DFT results

According to PBEsol, rhombohedral YInN2 (R-3m) (under 3 GPa pressure) has a lowest zone-center optical phonon frequency (negative if imaginary) of 114.3 cm-1 and an average ε∞ of 8.708.
At the optB88-vdW level, trigonal WReS3Se (P3m1) shows a lowest zone-center optical phonon frequency (negative if imaginary) of 25.16 cm-1.
According to PBE+D3(BJ), monoclinic SeS2 (C2) has a lowest zone-center optical phonon frequency (negative if imaginary) of 80.79 cm-1 and an average ε∞ of 8.920.
At the PET-OMAD-S (machine-learned potential) level, GaAlSb2 (P-4m2) (at 2 GPa) shows a lowest zone-center optical phonon frequency (negative if imaginary) of 55.13 cm-1.
According to PET-OMat-S (machine-learned potential), tetragonal ZrNbCN (P4/mmm) (biaxially strained by +3.6% in the (001) plane) has a lowest zone-center optical phonon frequency (negative if imaginary) of 181.6 cm-1.
According to PET-OMat-S (machine-learned potential), orthorhombic WTiO4 (Cmmm) (remark: doubtful: it relaxed to a cell whose proportions differ from the given one's by over 8%) has a lowest zone-center optical phonon frequency (negative if imaginary) of -278.5 cm-1.
At the PBE+D3 level, wurtzite GaSb (+2.4% strain along the [11-20] axis, no transverse cell relaxation) shows a lowest zone-center optical phonon frequency (negative if imaginary) of 78.24 cm-1.
At the PET-OMat-S (machine-learned potential) level, PbGe3 (C2/m) shows a lowest zone-center optical phonon frequency (negative if imaginary) of 24.33 cm-1.
According to MACE-MPA-0 (machine-learned potential), tetragonal K2SrSnCl6 (P4/mmm) has a lowest zone-center optical phonon frequency (negative if imaginary) of -43.81 cm-1.
According to PET-OMat-S (machine-learned potential), tetragonal LuAlN2 (I41/amd) has a lowest zone-center optical phonon frequency (negative if imaginary) of -239.8 cm-1.
At the PBE+D3(BJ) level, orthorhombic Sb2S3 (Pnma) (-0.75% [010] uniaxial strain) shows a lowest zone-center optical phonon frequency (negative if imaginary) of 27.21 cm-1.
According to PBEsol, hcp Li (P63/mmc) (+3.6% biaxial strain in the (11-20) plane, other dimensions held) has a lowest zone-center optical phonon frequency (negative if imaginary) of 105.2 cm-1.
According to PBEsol, rhombohedral Al2PSb (R3m) (biaxially strained by -0.8% in the (11-20) plane) has a lowest zone-center optical phonon frequency (negative if imaginary) of 66.46 cm-1.
According to BLYP, rhombohedral Zr3N (R-3c) has a lowest zone-center optical phonon frequency (negative if imaginary) of 96.84 cm-1.
According to PBE, WZ InP has a lowest zone-center optical phonon frequency (negative if imaginary) of 53.42 cm-1.
At the PBE level, a 2D slab of NiCl2 (biaxial in-plane strain ε = +1.2%) shows a lowest zone-center optical phonon frequency (negative if imaginary) of 160.6 cm-1.
At the r2SCAN level, rhombohedral ScAlN2 (R-3m) shows a lowest zone-center optical phonon frequency (negative if imaginary) of 220.4 cm-1.
According to MACE-MPA-0 (machine-learned potential), Pb2SnTiO6 (P4mm) has a lowest zone-center optical phonon frequency (negative if imaginary) of 26.04 cm-1.
At the PET-OMAD-S+D3(BJ) (machine-learned potential) level, rhombohedral Sc6AlN7 (R-3m) shows a lowest zone-center optical phonon frequency (negative if imaginary) of 101.7 cm-1.
At the PBEsol level, wurtzite BP shows a lowest zone-center optical phonon frequency (negative if imaginary) of 209.8 cm-1 and an average ε∞ of 9.259. Experimentally, BP (F-43m) has an electronic permittivity of 7.8 (300 K).
At the MACE-MPA-0 (machine-learned potential) level, hexagonal RbLi4La (P6/mmm) (-3% strain along the [0001] axis, no transverse cell relaxation) (remark: doubtful: it relaxed to a cell whose proportions differ from the given one's by over 8%) shows a lowest zone-center optical phonon frequency (negative if imaginary) of 26.96 cm-1.
At the PBE level, BaMgTi2O6 (Pmm2) shows a lowest zone-center optical phonon frequency (negative if imaginary) of 114.5 cm-1, an average ε∞ of 4.312 and a static refractive index n(0) averaged over directions of 2.076.
At the SevenNet-l3i5 (machine-learned potential) level, orthorhombic Pt3Zn3Ga2 (Pmm2) shows a lowest zone-center optical phonon frequency (negative if imaginary) of 38.16 cm-1.
According to PET-OMat-S (machine-learned potential), orthorhombic Hf3NbO8 (Amm2) has a lowest zone-center optical phonon frequency (negative if imaginary) of 83.04 cm-1.